Computed values

At the rev-vdW-DF2 level, the Rh<sub>2</sub>Si(102) surface (space group Pnma) (outer planes as cut: Rh/Rh/Rh/Si at depths of 0.0/0.4/0.9/1.1 Å, axes: 5.5 × 3.9 × 7.4 Å) (remark: not checked against measurements) shows a surface formation energy (at mid-range chemical potentials) of 2.3 J/m2, a surface formation energy (Si-poor limit) of 2.3 J/m2 and a surface formation energy (Si-rich limit) of 2.2 J/m2.